Calculated properties

r2SCAN gives chalcopyrite BeSiN2 (I-42d) a m*$_{DOS}$,e of 0.39 m_e, a hole density-of-states effective mass of 4.58 m_e, a minimum interband spacing to the next-higher band over near-edge electron states of 0.00 eV, a minimum directional electron effective mass of 0.31 m_e, a largest principal value of the conduction-band effective mass tensor of 0.54 m_e and an absolute CBM offset between spin channels of 0.00 eV.
r²SCAN+rVV10 gives the (01-18) surface of Gd4IrTe3 (R-3m) a workfunction of 3.2 eV.